{"compound": "rutile ZnF2", "system": "neutral Zn vacancy, F-rich limit, 24-atom supercell", "method": "r2SCAN", "ΔEf [eV]": 0.87}
{"compound": "hexagonal InGaO3", "space_group": "P63/mmc, No. 194", "system": "neutral In antisite on the Ga site, 30-atom host supercell, chemical potentials taken from the elemental phases", "method": "revPBE", "remark": "doubtful: it includes the strain energy of another functional's geometry", "ΔEf [eV]": 1.80}